{"formula": "trigonal Sc3In2GaN6 (scandium indium gallium nitride)", "sg": "P-3m1, trigonal", "case": "O(N) defect (next to 3 Ga and 3 In), 1-in-18 replacement", "xc": "DFT-HSE06", "remark": "doubtful: it includes the strain energy of another functional's geometry", "ΔE_sub [eV]": -2.34}
{"formula": "Zr4MnRh3", "sg": "P4/mmm", "case": "Ta substituting for Zr (8-fold site), 1 in 16", "xc": "DFT-r2SCAN", "cell parameter a [Å]": 3.268, "c lattice constant [Å]": 12.83, "average bond length at the dopant site (8 nearest neighbors) [Å]": 2.738, "relative change in volume per atom [%]": -0.590}